First-principles data

Task: estimate the r2SCAN+rVV10 result for the etch step (*O)3Si(CH3) + HF(g) → (*O)2SiF(CH3) + *OH (HF breaking the Si-O back bond) on amorphous SiO2 with a surface Si-CH3 density of 4.1 nm⁻² (initial d(Si-O) = 1.61, 1.64, 1.66 Å and d(Si-C) = 1.84 Å at the reacting Si, 1.66 Å bond broken, cell area 1.45 nm²) (remark: one patch of a glass that a learned potential made; one site of one small amorphous model; charges from the smooth valence density).
Answer: total Bader charge of the atoms that came from the gas (at the transition state) -0.11 e

Task: estimate the r2SCAN+rVV10 result for the reaction MoO2Cl2 → MoO2Cl2(Cl)* (in which the surface's Si-Cl bond parts, with what it took from the surface in brackets) on Cl-passivated Si(100)-2×1 with each dimer atom bonded to one Cl (1.18 nm² surface unit cell) (remark: not checked against measurements).
Answer: reaction energy (from the separated reactants to the adsorbed products) -0.51 eV

Q: What does RPBE-D3//r2SCAN+rVV10 give for Hf(NMe2)4 adsorbed on bare amorphous InGaZnO4 (molecular adsorbate, areal density 0.86 nm⁻²) (remark: not checked against measurements; partly dissociated, with a bond stretched by over 18%; one small patch, and a learned potential made the glass)?
A: The adsorption energy (negative if bound) is -3.37 eV.

Task: estimate the a mean-field microkinetic model on RPBE//rev-vdW-DF2 (worse than guessing on published processes) result for thermal atomic layer deposition of NiAl from Ni(CH2CHCH2)2, followed by AlCl3 and then H2, on the mixed Al/Ni-terminated NiAl(110) surface (doses: 10 Pa for 2 s then 100 Pa for 10 s then 100 Pa for 10 s, with 5 s purges) (remark: this model missed its lab check; growth from the precursor alone may be false; the model has no sink for the precursor's carbon, so any that stays limits growth; no growth of NiAl; that may be false, as this functional puts deposition too far uphill).
Answer: net Al growth per cycle (100 °C) 0.00 atoms/nm², net Ni growth per cycle (100 °C) 0.00 atoms/nm², net Al growth per cycle (200 °C) 0.00 atoms/nm², net Ni growth per cycle (200 °C) 0.00 atoms/nm², net Al growth per cycle (300 °C) 0.00 atoms/nm² and net Ni growth per cycle (300 °C) 0.00 atoms/nm²

Q: What does RPBE//rev-vdW-DF2 give for the reaction CH3C(CH3)O* + O* → CH3C(CH2)O* + OH* on Ru(0001) (remark: the barrier may be too low, as DFT didn't follow the whole path)?
A: The activation barrier from the separately adsorbed reactants is 0.78 eV.

Task: estimate the optB88-vdW//r2SCAN+rVV10 result for the reaction Hf(NMe2)4 → Hf(NMe2)3* + NMe2* (Hf(NMe2)4 = tetrakis(dimethylamido)hafnium) at a full inhibitor layer of butanethiol (bound by BuSH → C4H9* + S* + ½ H2; 2.7 per nm²), less one molecule per cell, on clean (110) facet of W (1.48 nm² surface unit cell) (remark: not checked against measurements).
Answer: transition-state energy (relative to the separated reactants) -0.70 eV, activation barrier (from the adsorbed state) 0.64 eV, shift of the transition-state energy by the inhibitor (inhibited less uninhibited surface, each at its best site) 2.26 eV and reaction energy (from the separated reactants to the adsorbed products) -1.58 eV

Task: estimate the LDA on r2SCAN+rVV10 geometries result for a shorted capacitor of polar (Pca21) ZrO2 (111) between W-ended WN(0001) electrodes (6 cation planes thick, NiAs-type WN strained to fit the film, abrupt single-domain model, polarization counted from cubic fluorite) (remark: the same calculation in r2SCAN+rVV10 missed its lab check; includes any change in the interface's bonding).
Answer: change in the electron barrier on polarization switching (pointing away from the electrode minus toward it) -0.54 eV

Q: What does TASK on r2SCAN geometries give for the APB on (110) in As1 B1 (space group F-43m, #216) (one fault every 32 Å, translated parallel to the plane from the ideal position, stretched 3% perpendicular to it at constant stress, mechanical work included) (remark: not checked against measurements)?
A: The theoretical band gap narrowing is 0.096 eV, the valence band edge relative to the perfect crystal's is 0.021 eV and the conduction band edge relative to the perfect crystal's is -0.075 eV.